NiInSb in F-43m / r2SCAN / volume per atom 20.1 Å³ per atom
Li2MgPaTe4 in P2/m, No. 10 / r2SCAN+rVV10 / volume per atom 27.5 Å³ per atom